DFT results

According to r2SCAN, the scheelite-type dysprosium orthoniobate (0 0 1) surface has a surface energy σ of 1.03 J/m².
According to r2SCAN, the (331) surface of La2Pt2O7 (Fd-3m) (remark: may be polar) has a surface energy σ of 1.34 J/m².
At the r2SCAN level, the Sc₃SiSe₂ (1 3 1) surface (No. 15) shows a surface energy σ of 0.67 J/m².
At the r2SCAN level, the SmPdSn (1 0 1) surface (No. 62) shows a surface energy σ of 1.00 J/m².
Experiment gives SiO2 (phase not stated) a mean surface energy of 0.307 J/m² (silica). At the r2SCAN level, a (1 0 0)-oriented surface of monoclinic tridymite (silicon(IV) oxide) (No. 9) shows a surface energy σ of 2.27 J/m².
At the r2SCAN level, the (001) surface of W3Al2Si4 (C2) shows a surface energy σ of 2.21 J/m².
At the r2SCAN+rVV10 level, the Ho₂MgTe₄ (3 1 1) surface (No. 227) shows a surface energy σ of 0.66 J/m².
According to r2SCAN, the HfSnO₄ (0 2 1) surface (No. 13) has a surface energy σ of 1.55 J/m².
At the r2SCAN level, the (110) surface of LuAg2 (I4/mmm) shows a surface energy σ of 1.15 J/m².
According to r2SCAN, the Pr₂Ir₃Al (011̄2) surface (No. 166) has a surface energy σ of 1.48 J/m².
According to r2SCAN, the GdLu₃O₆ (1 0 0) surface (No. 73) has a surface energy σ of 1.85 J/m².
At the r2SCAN+rVV10 level, the (110) surface of Ge3Si (P-4m2) shows a surface energy σ of 1.46 J/m².